Formula & System & Method & Remark & Shortest hydrogen bond donated by surface O-H groups, H···O distance [Å] & Largest C-O bond length change, adsorbed minus free molecule [Å] & Largest O-H bond length change, adsorbed minus free molecule [Å] & Largest C-H bond length change, adsorbed minus free molecule [Å] \\
\hline
HCOOH on amorphous SiO2 bearing 2.1 nm⁻² –OSi(CH3)3 and 2.1 nm⁻² OH & non-dissociative adsorption, θ = 0.69 nm⁻² & r2SCAN+rVV10 & distant slab atoms move, so it may depend on the cell's size; one small patch, and a learned potential made the glass; the surface is metastable, as it has a lower form; at best metastable, as a reacted form is lower in r2SCAN+rVV10 & 1.78 & -0.024 & 0.014 & -0.002 \\